* fcc Al Σ11[1-10](554)/(-1-18) ATGB: RPBE (remark: the same calculation in r2SCAN missed its lab check) grain boundary energy 0.351 J/m²
* Σ65 (810)[001] symmetric tilt grain boundary in fcc Rh: PBEsol (remark: the same calculation in r2SCAN missed its lab check) grain boundary energy 1.657 J/m²
* Σ49 (9-14)[11-2] symmetric tilt grain boundary in bcc Nb: RPBE (remark: the same calculation in r2SCAN missed its lab check; a lower structure may exist; may depend on the cell's size) grain boundary energy 1.280 J/m²
* Σ29 (730)[001] symmetric tilt grain boundary in bcc W: r2SCAN (remark: this method missed its lab check) grain boundary energy 2.956 J/m², excess volume per area 0.32 Å
* asymmetric (1 -3 10)/(1 -1 -6) GB with 68° misorientation in Os2Al3-type Ru2Al3: r2SCAN (remark: not checked against measurements; a lower structure may exist) grain boundary energy 1.67 J/m²
* Σ75 (7-51)[11-2] symmetric tilt grain boundary in diamond-cubic Ge: HSE06 (remark: not checked against measurements) grain boundary energy 0.420 J/m²
* (33-61) twinning boundary in the WC-type phase of WC: PBEsol (remark: not checked against measurements) grain boundary energy 4.407 J/m²
* Σ57 [1-10] symmetric tilt grain boundary on the (445) plane of body-centred cubic Mo: RPBE (remark: the same calculation in r2SCAN missed its lab check) grain boundary energy 1.876 J/m²